Compound, Symmetry, Theory, Calculated largest energy gap near the Fermi level [eV], Calculated energy separation between the highest filled and lowest empty states [eV]
CuAu-ordered AlGaAs2, P-4m2, mBJ, 1.720, 1.720